First-principles data

β-Ga2O3 (space group C2/m, no. 12), Si_Ga–Be_Ga, in its lowest form at each charge | DD-r2SCAN (remark: the supercell may bias an open shell's anisotropy; not checked against measurements) | lowest principal value of the elastic dipole (positive if it expands the crystal) (charge +1, Fermi level at the valence band top) -15.5 eV | middle principal value of the elastic dipole (positive if it expands the crystal) (charge +1, Fermi level at the valence band top) -13.7 eV | highest principal value of the elastic dipole (positive if it expands the crystal) (charge +1, Fermi level at the valence band top) -8.8 eV